Calculated properties

| Crystal | Symmetry | Theory | Remark | Highest phonon wavenumber at q = 0 (without LO–TO splitting) [cm^-1] |
|---|---|---|---|---|
| VSiC2 | P63mc | PET-OMat-S (machine-learned potential) | without LO-TO splitting | 753 |